Compound	Space group	Case	Functional	Lowest optical phonon frequency at Γ (imaginary shown as negative) [cm^-1]
CdPb3Sn2Te6	Pm	at 3 GPa	GGA-PBEsol	13.12
K2ZnZrS4	P2/m	-	HSE06	-34.80